{"compound": "hydroxylated monoclinic HfO2(-111), with 2.3 terminal OH and 2.3 bridging OH per nm²", "system": "surface O atom (bonded to H and Hf, and to Al of the adsorbate; 0.4 Å above the adsorbate-free surface's top heavy atom) beside intact adsorbed AlHMe2, coverage 0.76 per nm²", "method": "r2SCAN on r2SCAN+rVV10 geometries", "remark": "a bond of the surface opens", "O Bader charge (ground state) [e]": -1.40, "QTAIM charge of O in the presence of the core hole, including the hole's charge [e]": -0.93}
{"compound": "amorphous SiO2 surface at a coverage of 4.1 Si-CH3 groups per nm²", "system": "surface O atom (bonded to Si; 4.1 Å below the adsorbate-free surface's top heavy atom) beside intact adsorbed OH, coverage 0.69 × 10¹⁴ cm⁻²", "method": "r2SCAN on r2SCAN+rVV10 geometries", "remark": "one small patch, and a learned potential made the glass; at best metastable, as a reacted form is lower; a bond of the surface opens; less sure, as electrons probably drifted into a level that the hole pulls down", "QTAIM charge of O in the presence of the core hole, including the hole's charge [e]": -0.69, "O local spin moment in the core-ionized state [Bohr magnetons]": 0.16}